Calculations on monoclinic Rb3SbSe2F4 (space group C2, No. 5) with r²SCAN+rVV10 yield a ΔEf of -2.15 eV atom⁻¹.

Calculations on triclinic Ni2V4O13 (space group P-1, No. 2) with r²SCAN+U (remark: the magnetic order is undecided) yield a net spin moment of 0.11 μB/atom.